Simulation summary

[r2SCAN] antipolar orthorhombic (Pbca) ZrO2 with Ce on 12.5% of the cation sites, clamped to the polar phase's (111) plane at +2% biaxial strain, in its own lowest orientation, one quasi-random Zr28Ce4O64 cell (remark: not checked against measurements): energy relative to the polar Pca21 film = 12.1 meV per formula unit
[ωB97X-D3(BJ)] transition state of the gas-phase protolysis Ir(MeCp)(cod) + N2H4 → Ir(NH2NH)(cod) + MeCpH, singlet path; MeCpH: 1-methylcyclopentadiene, cod: 1,5-cyclooctadiene: magnitude of the imaginary frequency = 637 cm-1, total Hirshfeld charge on the first reactant's atoms = 0.06 e
[r2SCAN] amorphous oxide of In and Ga in the atomic ratio 2:1, In atom (bonded to 6 O at 2.07 to 2.43 Å), quenched sample no. 4, free of defects (remark: such values missed their lab check, which had only other elements; a learned potential made the glass): quadrupole coupling C_Q of ¹¹⁵In = 220 MHz, field-gradient asymmetry η = 0.69
[r2SCAN] CdTe (F-43m) with Al replacing 1.56% of the Cd atoms (2.3×10²⁰ cm⁻³), ordered array of charge-neutral dopants, undoped lattice constants from r2SCAN+rVV10 (remark: the same calculation in HSE06 missed its lab check): change from spin-orbit coupling in the optical effective mass (undoped host with as many electrons in rigid bands) = 1 %
[r2SCAN+rVV10] single Hf atom adsorbed at the B step edge (triangular microfacet) of Pd(111) (remark: this method missed its lab check on metal adatoms; the adatom is metastable, as it's lower once it enters or rearranges the surface; the slab's magnetism may be an artefact): adsorption energy at the step's foot, from the free atom (negative if bound) = -9.024 eV
[DD-r2SCAN + one-dimensional multiphonon theory with HSE06 coupling] rutile SnO2, Sn monovacancy (V_Sn), spin-polarized, total moment 1 μB at charge state -1 and 2 μB at charge state -2, not the lowest-energy structure but a metastable one at charge state -1 (remark: may be a broken-symmetry spin state; one charge is never the lowest (negative U); the carrier changes its orbital on the way; from an extrapolated curve; other routes probably dominate; such values missed their lab check badly, and real capture can be far faster): direct multiphonon capture cross-section at 300 K (hole capture at charge -2) = 1e-17 cm²
[HSE06 ΔSCF on r2SCAN+rVV10 geometries] bare β-Si3N4(0001), C atom (in C8H12Pt; bonded to H, 2 C and Pt) of reacted Pt(MeCp)Me3 (split into C9H15Pt (on N and Si) and H (on N)), coverage 0.67 per nm² (remark: not checked against measurements; the surface is metastable, as it has a lower form; other products may be lower; less sure, as electrons probably drifted into a level that the hole pulls down): core-level C 1s binding-energy shift (relative to C bonded to H, 2 C and Pt in gaseous Pt(MeCp)Me3, a mean over 2 such atoms) = 1.13 eV
[HSE06 ΔSCF on r2SCAN geometries] amorphous oxide of Ga and Zn in the atomic ratio 1:5, O atom (neighbours Zn at 1.92 Å (which has 4 O), Zn at 1.96 Å (4 O), Zn at 1.96 Å (4 O), Zn at 2.00 Å (4 O)), quenched sample no. 7, free of defects (remark: not checked against measurements; a learned potential made the glass): core-level O 1s binding-energy shift (relative to its element's mean in the defect-free film) = 0.13 eV
[HSE06] O interstitial (O_i) near the interface, m-ZrO2(001) on a-SiO2, 3.6 Å into the monoclinic ZrO2 from interface 1, bonded to 1 O + 3 Zr at charge +2, bonded to 3 Zr at charge -2 (remark: one site in one model; the defect moves or rebonds away from this site; its depth differs with its charge; this method missed its lab check): effective correlation energy U (charge +1) = -0.86 eV, effective correlation energy U (charge 0) = 1.67 eV
[ωB97X-D3(BJ)] the transition state of the gas-phase abstraction RhH(CO)4 + Cl → Rh(CO)4 + HCl, doublet path: Rh-H distance (breaking bond) = 1.61 Å, Rh-H Mayer bond order (breaking bond) = 0.62, Cl-H distance (forming bond) = 1.84 Å, Cl-H Mayer bond order (forming bond) = 0.24
[HISS + one-dimensional multiphonon theory with HSE06 coupling] beta-Ga2O3 (space group #12), Na on the Ga site (Na_Ga), Ga sublattice position coordinated by 6 O atoms, mean separation 2.00 Å, total spin magnetization 2 μB (charge state +2), 1 μB (charge state +1) (remark: the host also self-traps holes; the repulsion is overstated; such values missed their lab check badly, and real capture can be far faster): direct multiphonon capture cross-section at 300 K (hole capture at charge +1) = 4.4e-20 cm²
[ωB97M-V/SMD//B3LYP-D4] second transition state for Si–N bond cleavage in the SiCN cluster model SiF3-N(CH3)SiH3 by HF and H3O⁺ in aqueous solution, 3 further explicit waters, etchant at 1 mol/L, its parts already together, associative path; at this point: H transfer: Si-N Wiberg bond order (bond to the leaving group) = 0.65, intrinsic atomic orbital charge on the central Si = 2.02 e, intrinsic atomic orbital charge on the leaving N = -0.96 e